Computed values

At the MACE-MPA-0 (machine-learned potential) level, CdZn6Se2Te5 (R3m) shows a G_VRH of 19.20 GPa, a Young's modulus (Voigt–Reuss–Hill average) of 50.43 GPa, an elastic tensor component C11 of 75.67 GPa, an elastic tensor component C12 of 32.50 GPa, an elastic tensor component C13 of 26.06 GPa and an elastic tensor component C33 of 84.42 GPa.
According to SevenNet-l3i5 (machine-learned potential), Cs3BrI2 (I4/mmm) has a G_VRH of 2.50 GPa, a Young's modulus (Voigt–Reuss–Hill average) of 6.77 GPa, an elastic tensor component C11 of 10.98 GPa, an elastic tensor component C12 of 9.34 GPa, an elastic tensor component C13 of 2.26 GPa and an elastic tensor component C33 of 18.83 GPa.
According to PET-OMAD-S (machine-learned potential), Ca2Mg4SbBi3 (P3m1) has a G_VRH of 24.55 GPa, a Young's modulus (Voigt–Reuss–Hill average) of 60.42 GPa, an elastic tensor component C11 of 73.02 GPa, an elastic tensor component C12 of 25.57 GPa, an elastic tensor component C13 of 19.90 GPa and an elastic tensor component C33 of 61.33 GPa.
According to GGA-PBE, wurtzite SiGe (P63mc) has a G_VRH of 55.70 GPa, a Young's modulus (Voigt–Reuss–Hill average) of 133.4 GPa, a ΔE relative to P-3m1 of 13.77 meV/atom, an isotropic Poisson ratio (VRH) of 0.198 and a theoretical Vickers hardness (H_v, empirical model) of 8.411 GPa.
According to PET-OMat-S (machine-learned potential), PtAl (R-3m) has a G_VRH of 35.94 GPa, a Young's modulus (Voigt–Reuss–Hill average) of 100.4 GPa, a ΔE relative to P213 of 282.1 meV/atom, an isotropic Poisson ratio (VRH) of 0.397, a longitudinal wave velocity of the polycrystalline aggregate of 4.170 km/s and a polycrystalline transverse sound velocity of 1.722 km/s.
At the PET-OMAD-S (machine-learned potential) level, Nb3Ta3Al2 (R32) shows a G_VRH of 56.57 GPa, a Young's modulus (Voigt–Reuss–Hill average) of 151.2 GPa, an elastic tensor component C11 of 225.1 GPa, an elastic tensor component C12 of 111.4 GPa, an elastic tensor component C13 of 125.0 GPa and an elastic tensor component C33 of 211.0 GPa.
At the MACE-MPA-0 (machine-learned potential) level, PdAuBi4Sb4 (C222) shows a G_VRH of 8.74 GPa, a Young's modulus (Voigt–Reuss–Hill average) of 24.95 GPa, an isotropic Poisson ratio (VRH) of 0.427, a longitudinal wave velocity of the polycrystalline aggregate of 2.674 km/s, a polycrystalline transverse sound velocity of 0.956 km/s and a Debye temperature from elastic constants of 106.2 K.
According to SevenNet-0 (machine-learned potential), Ga5AlPAs5 (P3m1) has a G_VRH of 28.80 GPa, a Young's modulus (Voigt–Reuss–Hill average) of 74.92 GPa, an elastic tensor component C11 of 100.8 GPa, an elastic tensor component C12 of 45.64 GPa, an elastic tensor component C13 of 38.35 GPa and an elastic tensor component C33 of 117.4 GPa.
At the MACE-MPA-0 (machine-learned potential) level, ordered YScAl0.5In0.5As3 (P2/m) shows a G_VRH of 32.87 GPa, a Young's modulus (Voigt–Reuss–Hill average) of 86.24 GPa, an isotropic Poisson ratio (VRH) of 0.312, a longitudinal wave velocity of the polycrystalline aggregate of 4.761 km/s, a polycrystalline transverse sound velocity of 2.489 km/s and a Debye temperature from elastic constants of 294.0 K.
At the MACE-MPA-0+D3(BJ) (machine-learned potential) level, ordered Hf0.5Ti0.5I4 (C2) shows a G_VRH of 6.52 GPa, a Young's modulus (Voigt–Reuss–Hill average) of 16.19 GPa and an isotropic Poisson ratio (VRH) of 0.241.
At the MACE-MPA-0 (machine-learned potential) level, RuPtNi2Ge4 (Pm) shows a G_VRH of 51.03 GPa, a Young's modulus (Voigt–Reuss–Hill average) of 136.1 GPa, an isotropic Poisson ratio (VRH) of 0.333, a longitudinal wave velocity of the polycrystalline aggregate of 4.584 km/s, a polycrystalline transverse sound velocity of 2.292 km/s and a Debye temperature from elastic constants of 310.1 K.
At the PET-OMat-S (machine-learned potential) level, LiPt2In3 (R3m) shows a G_VRH of 14.82 GPa, a Young's modulus (Voigt–Reuss–Hill average) of 41.70 GPa, an elastic tensor component C11 of 98.91 GPa, an elastic tensor component C12 of 66.54 GPa, an elastic tensor component C13 of 61.75 GPa and an elastic tensor component C33 of 94.85 GPa.
At the MEAM (force field) level, PdNi7 (Pmmm) shows a G_VRH of 81.98 GPa and a Young's modulus (Voigt–Reuss–Hill average) of 214.7 GPa.
At the DFT-LDA level, ordered Na0.5Li2.5P (P3m1) shows a G_VRH of 30.94 GPa, a Young's modulus (Voigt–Reuss–Hill average) of 73.77 GPa, an elastic tensor component C11 of 94.83 GPa, an elastic tensor component C12 of 21.61 GPa and an elastic tensor component C13 of 12.95 GPa.
At the rigid-ion Morse (force field) level, Ca2TiSnO6 (Amm2) (remark: doubtful) shows a G_VRH of 99.29 GPa, a Young's modulus (Voigt–Reuss–Hill average) of 248.5 GPa, an isotropic Poisson ratio (VRH) of 0.251, a longitudinal wave velocity of the polycrystalline aggregate of 8.002 km/s, a polycrystalline transverse sound velocity of 4.611 km/s and a Debye temperature from elastic constants of 662.4 K.
At the GGA-PBE level, ZrSiO4 (zirconium(IV) silicate) (P-421m) (remark: doubtful) shows a G_VRH of 88.46 GPa, a Young's modulus (Voigt–Reuss–Hill average) of 232.5 GPa and an elastic tensor component C44 of 49.45 GPa. In the lab, ZrSiO4 (zircon, I41/amd) shows a shear modulus of 108.92 GPa (single crystal, 298 K, Hill average from single-crystal elastic constants, ultrasonic pulse) and a Young's modulus of 230 GPa (298 K, approximate).